Computed values

According to r2SCAN meta-GGA, trigonal ZnZrN [P3m1] has a net spin moment of 0.00 μB/atom.
According to r²SCAN+U, monoclinic InGaV₂O₆ [Cm] has a net spin moment of 0.20 μB/atom.
At the r²SCAN+U level, VPO4·2H2O [P21/c] (remark: the magnetic order is undecided) shows a net spin moment of 0.17 μB/atom.
According to DFT (PBEsol), tetragonal Sc₂WMn₆ [I4₁/amd] has a net spin moment of 0.40 μB/atom.
According to r2SCAN meta-GGA, cubic La₂AgIn [Fm-3m] (remark: the magnetic order is undecided) has a net spin moment of 0.08 μB/atom.
At the r2SCAN meta-GGA level, monoclinic zirconia [P2₁/c] shows a net spin moment of 0.00 μB/atom.
At the r2SCAN meta-GGA level, orthorhombic VRu₃Si₂ [Cmcm] (remark: the magnetic order is undecided) shows a net spin moment of 0.00 μB/atom.
At the r2SCAN meta-GGA level, trigonal YMgRh₂IrZn [P3m1] shows a net spin moment of 0.00 μB/atom.
At the r2SCAN meta-GGA level, Li5BiO [P21] shows a net spin moment of 0.00 μB/atom.
At the r2SCAN meta-GGA level, rhombohedral TiMo₆S₈ [R-3] shows a net spin moment of 0.00 μB/atom.
According to DFT (PBEsol), YMnB2 [Pnma] has a net spin moment of 0.00 μB/atom.
At the r2SCAN meta-GGA level, orthorhombic ZnNbF₆ [Pnma] (remark: the magnetic order is undecided) shows a net spin moment of 0.00 μB/atom.
At the r²SCAN+rVV10 level, antiperovskite Sr₃SnO shows a net spin moment of 0.00 μB/atom.
According to r2SCAN meta-GGA, monoclinic SrMo₂O₄ [P2₁/m] has a net spin moment of 0.00 μB/atom.
According to r2SCAN meta-GGA, orthorhombic ZnTaN₂ [Cmcm] has a net spin moment of 0.00 μB/atom.
At the r²SCAN+U level, CuFeRh2O5 [P-6m2] (remark: the magnetic order is undecided) shows a net spin moment of 0.00 μB/atom.
At the r²SCAN+rVV10 level, orthorhombic LaTiSbS₆ [Pnma] shows a net spin moment of 0.00 μB/atom.
At the r2SCAN meta-GGA level, monoclinic BiRuSiO₅ [C2/c] shows a net spin moment of 0.00 μB/atom.
According to r²SCAN+U, AgNi3Fe2O4(BO3)2 [Pbam] has a net spin moment of 0.28 μB/atom.
According to r2SCAN meta-GGA, TiRuGe [Pnma] has a net spin moment of 0.00 μB/atom.
According to r2SCAN meta-GGA, monoclinic Mn₂Ti₃N₅ [C2/m] has a net spin moment of 0.00 μB/atom.
At the r²SCAN+rVV10 level, monoclinic VAu₅BeSb₃ [Cm] shows a net spin moment of 0.00 μB/atom.
According to HSE06 hybrid DFT, rhombohedral (H₃O)₂KV₃(HF)₆F₁₈ [R-3] has a net spin moment of 0.00 μB/atom.
At the r²SCAN+rVV10 level, monoclinic Ag₅S₃ [C2] shows a net spin moment of 0.00 μB/atom.